First-principles data

SevenNet-l3i5 (machine-learned potential) run on Al2F9Ga [#123], uniaxial [110] strain of -1.5%, laterally clamped finished: strain energy per atom = 1.883 meV per atom, uniaxial tensile stress (negative in compression) = -3.212 GPa
PET-OMAD-S (machine-learned potential) run on CuSn3Zr5 [#193], -1% [11-20] uniaxial strain finished: strain energy per atom = 1.093 meV per atom, uniaxial tensile stress (negative in compression) = -1.723 GPa
PBEsol run on ordered Hf0.25Zr0.75O2 [#38], (010) biaxial strain, ε = -1.5% finished: strain energy per atom = 5.244 meV per atom, mean in-plane stress (negative in compression) = -4.882 GPa
PBEsol+D3(BJ) run on cadmium indium selenide [#121], (001) biaxial strain, ε = +2.4% finished: strain energy per atom = 5.046 meV per atom, mean in-plane stress (negative in compression) = 1.223 GPa
optB88-vdW run on Br2Ge3I4 [#164], (0001) biaxial strain, ε = -1% finished: strain energy per atom = 1.037 meV per atom, mean in-plane stress (negative in compression) = -0.469 GPa
PET-OMAD-S (machine-learned potential) run on Al5PAs4 [R3m], +2% biaxial strain in the (0001) plane finished: strain energy per atom = 8.317 meV per atom, mean in-plane stress (negative in compression) = 2.905 GPa
PBE+D3 run on Hg3S2Te [#5], (100) biaxial strain, ε = +2.4% finished: strain energy per atom = 4.158 meV per atom, mean in-plane stress (negative in compression) = 0.899 GPa
PET-OMat-S (machine-learned potential) run on CSi7 [Cm], +1.5% biaxial strain in the (001) plane, other dimensions held finished: strain energy per atom = 5.786 meV per atom, mean in-plane stress (negative in compression) = 3.430 GPa